Q: What does SCAN give for a neutral Ga interstitial in GaAlAs2 in P1 (24-atom cell, from the pure elements) (remark: doubtful: it includes the strain energy of another functional's geometry)?
A: The formation energy is 3.07 eV.

Q: What does LDA give for a neutral O monovacancy (V_O) in RbO₈ in P4/mmm (36-atom cell, O-rich) (remark: doubtful: it includes the strain energy of another functional's geometry)?
A: The formation energy is 1.93 eV.

Task: estimate the LDA result for Pd substituting for Ni in Ni3C in P6322 (1 in 18).
Answer: density of states within about 0.4 eV of the Fermi level 0.677 states/eV per atom

Task: estimate the HSE06 result for the (010) surface of BaMg2S3 in Immm (5.2 Å film).
Answer: computed smallest direct gap 3.906 eV